Task: estimate the r2SCAN result for Sc₄Pd₂In₅ (Pbam).
Answer: density 6.93 g/cm³, energy above competing phases 16 meV/atom, cohesive energy 3.98 eV/atom and states at Fermi level 0.59 per eV per atom

Task: estimate the vdW-DF-cx result for 1T-NbTe2 (P-3m1).
Answer: density 7.51 g/cm³, energy above competing phases 44 meV/atom and states at Fermi level 0.71 per eV per atom
In the lab, NbTe2 (hexagonal) shows a density of 7.6 g/cm³ (298 K).